Computed values

Calculations on rock-salt CaO with 1 Mg for Ca in 16 formula units (stress-free, space group Im-3m, pseudocubic axes a ≤ b ≤ c) with LDA (remark: the same calculation in r2SCAN+rVV10 missed its lab check) yield a polar soft-mode frequency ωSM along a of 197 1/cm, a soft phonon frequency for polarization along b of 197 1/cm, a soft-mode frequency along the c axis of 197 1/cm, a soft-mode fraction of the ionic dielectric tensor component ε_ion,aa of 0.19, a soft-mode fraction of the ionic dielectric constant along b of 0.19 and a ratio of the soft-mode dielectric strength to the ionic permittivity along c of 0.19.